hydrogen interstitial in low-density a-InGaZnO4 with a density of 5.24 g cm⁻³ | r2SCAN (remark: a learned potential made the glass; not checked against measurements; the RPA puts such levels lower in energy) | standard deviation of ε(+1/-1) across sites (hydride only for q = -1) 0.18 eV